Simulation summary

At the HSE06-D3(BJ)//r2SCAN+rVV10 with a CCSD(T) cluster correction level, the etch step (*Si)SiF3 + HF(g) → *SiH + SiF4(g) (HF breaking the last Si-Si back bond; once the site has reacted with 2 F2) on F-covered Si(110) with one adatom bound to each topmost Si (computational cell spanning 1.25 nm² in the surface plane) (remark: r2SCAN+rVV10 missed its lab check on barriers; a higher saddle may lie on the way; a lower path may exist; may include the relief of strain in an etched pit) shows an energy barrier for the back reaction from the adsorbed product complex of 4.77 eV.
According to HSE06-D3(BJ)//r2SCAN+rVV10, the etch step (*Ge)2(*GeBr)GeBr → (*Ge)2GeBr2 + *Ge (Br moving from its neighbour; once the site has reacted with 1 Br2) on bare Ge(100), with buckled dimers (p(2×2)) (1.28 nm² cell) (remark: r2SCAN+rVV10 missed its lab check on barriers; other bonds change too; the product isn't quite the equation's; the saddle covers only part of the step; the saddle may be that of another motion) has a reverse reaction barrier of 0.65 eV.
At the r2SCAN level, missing O atom near the interface of amorphous Al₂O₃ with amorphous InGa₃Zn₂O₈ (0.4 Å into the amorphous Al2O3 from interface 2, total charge +2, reaction: H in the O vacancy + H on a nearby anion → the vacancy + H2) (remark: one path at one site in one model; the H2 is bound to the site; an end point may not be fully relaxed; a doubtful saddle; no saddle lies above both ends; more than one step, with one saddle converged; not checked against measurements) shows an E_a,rev of 0.00 eV.
According to r2SCAN, a Si dangling bond (backed by two Si and one Ge, a centre of the Pb family) near the interface of SiO2 on Si0.75Ge0.25(001) strained to Si (0.9 Å into the Si0.75Ge0.25 from interface 1, total charge +1, reaction: Si-H + H in a bond of the channel → bare Si + H2) (remark: one path at one site in one model; a lower spin state wasn't relaxed; the same calculation in HSE06 missed its lab check) has an E_a,rev of 0.78 eV.
According to HISS, an O vacancy near the interface of HfO₂ on SiO₂ on Si(001) (0.3 Å into the Si from interface 1, the upper (001) face of Si against SiO2, total charge 0, reaction: among the atoms of Si-Si + HCl, a step that breaks Si-Si, Hf-Cl and O-H and forms Si-H, Si-Cl and Si-H) (remark: one path at one site in one model; a more direct path may be much lower; an end point may not be fully relaxed; more than one step, with one saddle converged; the path dips below its end; not checked against measurements) has an E_a,rev of 0.95 eV.
According to HSE06-D3(BJ)//r2SCAN+rVV10 with a ωB97M-V cluster correction, the etch step (*O)3Zr(OH) + HF(g) + H2O(g) → (*O)3ZrF + H2O(g) + H2O(g) (HF replacing OH, with H2O as the proton's relay; Zr in place of the reacting Si atom) on α-cristobalite SiO₂(101) slab terminated by 4.9 single Si–OH groups per nm² of surface (computational cell spanning 1.63 nm² in the surface plane) (remark: r2SCAN+rVV10 missed its lab check on barriers; a barrierless path may exist; a higher saddle may lie on the way; the saddle covers only a later part of the step; the saddle covers only part of the step; the saddle may be that of another motion) has an energy barrier for the back reaction from the adsorbed product complex of 0.02 eV.
At the ωB97M-V//r2SCAN+rVV10 with a CCSD(T) cluster correction level, the reaction N-SiH2Cl* + N2H4 → N-SiH2(NHNH2)* + HCl (co-reactant's ligand exchange; following N-H* + SiH2Cl2 → N-SiH2Cl* + HCl; the grafted Si is bonded to one NH of the surface) on beta-Si₃N₄ (0001) surface, 6.0 NH₂/nm² + 6.0 NH/nm² (cell cross-section 1.50 nm² parallel to the surface) (remark: r2SCAN+rVV10 missed its lab check on barriers; other bonds change too) shows a reverse barrier height with respect to the products in their adsorbed state of 0.59 eV and an overall energy barrier including desorption (largest rise from any state to a later one) of 0.88 eV.
According to HISS, a Si DB (back bonds: 2 Ge, 1 O) near the HfO₂/SiO₂/Si₀.₇₅Ge₀.₂₅(001) interface (Si₀.₇₅Ge₀.₂₅ pseudomorphic to Si) (0.4 Å into the Si0.75Ge0.25 from interface 4, the lower (001) face of Si0.75Ge0.25 against SiO2, total charge 0, reaction: Si-H + HF → Si-F + H2) (remark: one path at one site in one model; an end point may not be fully relaxed; the products have a lower arrangement; not checked against measurements) has an E_a,rev of 2.76 eV.
According to r2SCAN+rVV10, a •As≡Ga3 center near the interface of HfO₂ on GaAs(110) (1.3 Å into the GaAs from interface 1, the upper (110) face of GaAs against HfO2, total charge 0, reaction: As• + H2 → As-H + H) (remark: one path at one site in one model; the released atom ends up bonded, not free; an end point may not be fully relaxed; not checked against measurements) has an E_a,rev of 0.01 eV.
At the rev-vdW-DF2//r2SCAN+rVV10 level, the etch step F(g) → F (on the site's own Si), with the surface's Ge-Si (the named bond) parted (the first reaction of F• near the Si-Ge dimer bond of (*Ge)2(*GeF)SiF) on Si₀.₅Ge₀.₅(100) (2×1) reconstruction with one F on each atom of the dimers (initial bond lengths at one Si site: Si–F 1.59 Å, Si–Ge 2.38, 2.39, 2.46 Å, cell area 1.22 nm²) (remark: r2SCAN+rVV10 missed its lab check on barriers; a barrierless path may exist; a lower path may exist; another bond may react more easily; its electronic state is in doubt; one random arrangement of the alloy; semilocal DFT tends to lower or remove radicals' barriers; the etchant has already bound at the start; the saddle covers only part of the step; the saddle may be that of another motion) shows a reverse reaction barrier of 1.53 eV.
At the RPBE//r2SCAN+rVV10 level, the reaction C3H8(g) → CH(CH3)2* + H* (dissociative adsorption) at two neighbouring atoms of a step's edge (bare Si and bare Si) on 4H-SiC(000-1) with bilayer-height steps and H termination away from the reaction site (cell cross-section 2.62 nm² parallel to the surface) (remark: r2SCAN+rVV10 missed its lab check on barriers; a spin crossing wasn't calculated) shows an E_a,rev of 2.86 eV.
At the RPBE level, a threefold-coordinated Ga with a dangling bond, bonded to two As and one O, near the interface of Al₂O₃ on the Ga-terminated GaAs(001) surface (0.8 Å into the GaAs from interface 1, the upper cation-terminated (001) face of GaAs against Al2O3, total charge 0, reaction: Ga-H + HF → Ga-F + H2) (remark: one path at one site in one model; the products have a lower arrangement; not checked against measurements) shows an E_a,rev of 1.25 eV.
At the r2SCAN level, a Si dangling bond (backed by two O and one Si) near the interface of SiO2 on Si(110) (1.4 Å into the amorphous SiO2 from interface 1, total charge 0, reaction: Si• + H2O → Si-OH + H) (remark: one path at one site in one model; the released atom ends up bonded, not free; an end point may not be fully relaxed; more than one step, with one saddle converged; not checked against measurements) shows an E_a,rev of 1.07 eV.
According to ωB97M-V//r2SCAN+rVV10, the etch step *OH + *OH → *O + H2O(g) (H2O forming from OH and a neighbouring OH; once the site has reacted with 2 HBr) on m-HfO₂(001), clean surface (simulation cell with a 1.06 nm² cross-section parallel to the surface) (remark: not checked against measurements; the initial surface may have a lower form; the product is barely a minimum; the surface is metastable, as it has a lower form) has an energy barrier of the back reaction from the adsorbed products of 0.02 eV.
At the r2SCAN level, regular O site near the interface between amorphous InGaZnO₄ and amorphous Al₂O₃ on top of it (2.4 Å into the amorphous InGaZnO4 from interface 1, total charge +1, reaction: O-H → H on another O, sought towards the channel's middle) (remark: one path at one site in one model; may include a change elsewhere in the stack; an end point may not be fully relaxed; the products have a lower arrangement; not checked against measurements) shows an E_a,rev of 0.19 eV and an energy change of the reaction (products minus reactants) of -0.02 eV.
At the HISS level, near-interface trivalent silicon (two N back bonds, one O back bond), Si₂N₂O on Si(001) (3.5 Å into the amorphous Si2N2O from interface 1, total charge 0, reaction: Si• + HCl → Si-Cl + H) (remark: one path at one site in one model; an end point may not be fully relaxed; more than one step, with one saddle converged; the products have a lower arrangement; not checked against measurements) shows an E_a,rev of 0.19 eV.